clean W(110) surface, MoCl5 adsorbed on a full inhibitor layer of (dimethylamino)dimethyl(3,3,3-trifluoropropyl)silane (bound by SiMe2(C2H4CF3)(NMe2) → SiC6H13NF3* + CH3*; 1.3 per nm²), 1.48 nm² supercell, gas pressure 10 Pa
functional: transition-state theory on optB88-vdW//r2SCAN+rVV10
remark: not checked against measurements; the inhibitors move aside, over an unknown barrier; with estimated vibrations
base-10 logarithm of the equilibrium fractional coverage of the intact adsorbate at 400 °C, without reactions: 0.0

amorphous HfO2 with 6.7 OH per nm², tetrakis(dimethylamido)hafnium adsorbed on a full inhibitor layer of 1-octanethiol (bound by OctSH + OH* → C8H17S* + H2O; 4.2 per nm²), 1.19 nm² cell, gas at 10 Pa
functional: transition-state theory on rev-vdW-DF2//r2SCAN+rVV10
remark: not checked against measurements; one patch of a glass that a learned potential made; with estimated vibrations
base-10 logarithm of the equilibrium fractional coverage of the intact adsorbate at 250 °C, without reactions: -10.5